Computed values

tetragonal Zr₂NbSiO₈ [I4̄]; DFT (LDA) (remark: doubtful: it includes the strain energy of another functional's geometry); ΔHf: -3.5 eV per atom
orthorhombic TiWTa₂Si₄ [Pmm2]; MACE-MPA-0 (machine-learned potential); ΔHf: -0.2 eV per atom